First-principles data

Crystal	Space group	Method	Result
CaZnPBr	No. 166	r2SCAN+rVV10	size of the Br NMR quadrupolar coupling C_Q 8.00 MHz; highest ν_NQR(Br) 4.00 MHz
Tl₄Ru₂OCl₁₀	No. 139	r2SCAN+rVV10	size of the O NMR quadrupolar coupling C_Q 1.62 MHz; highest ν_NQR(O) 0.486 MHz
SrIn₂Al₂	No. 139	r²SCAN	size of the In NMR quadrupolar coupling C_Q 189 MHz; highest ν_NQR(In) 31.5 MHz; EFG V_zz (Al) -1.38 ×10²¹ V/m²; EFG asymmetry parameter η at the Al site 0.00; size of the Al NMR quadrupolar coupling C_Q 4.88 MHz; highest ν_NQR(Al) 1.46 MHz
C₁₈H₂₀N₈NiO₂	No. 2	r2SCAN+rVV10	size of the O NMR quadrupolar coupling C_Q 10.2 MHz; highest ν_NQR(O) 2.74 MHz